Crystal; Symmetry; Case; Functional; Result; expt.
Ag12Sn3Sb; Pmm2; -; DFT-PBEsol; formation enthalpy -0.04 eV/atom; -
OsRuAs4(110) surface; P2/m; 10.6 Å film; DFT-HSE06; WF 5.10 eV; -
ordered GeS0.5Se0.5; P2_1/m; 2D sheet, 3 layers; DFT-PBE; EA 3.57 eV; -
ordered Hf0.5Ti0.5Ga2; I-4m2; Hg replacing Ga (next to 6 Ga, 2 Hf and 4 Ti), 1 in 16; DFT-PBEsol; substitution energy 0.72 eV; -
LaYAl6; P-6m2; -; DFT-PBEsol; "polycrystalline P-wave velocity 5.730 km s⁻¹; polycrystalline shear wave velocity 3.337 km s⁻¹; Debye characteristic temperature from elastic data 403.1 K"; -
AlSb(110) surface; -; 15.2 Å film; DFT-HSE06; valence band maximum below the vacuum level 5.27 eV; ionisation energy = 5.22 eV (single crystal, (110) face, 2e+17 carriers per cm³, 300 K, p-type, photoemission threshold)
AlGa5Se3S3; -; neutral Se antisite on the Ga site (next to 1 Al, 2 S and 1 Se) in a sheet, 36-atom cell; HSE03; "computed maximum gap around the Fermi energy 1.878 eV; computed HOMO-LUMO gap 0.488 eV; total magnetic moment per cell 1 μB; maximum spin magnetic moment on a single atom 0.154 μB"; -
Bi2Te3; R-3m; neutral Te vacancy (6-fold site), under -2.25% of biaxial strain in the (0001) plane, 35-atom cell; PBE+D3(BJ); "mean outward relaxation of the nearest neighbours around the defect -0.159 Å; largest atomic shift in the host crystal 0.174 Å"; -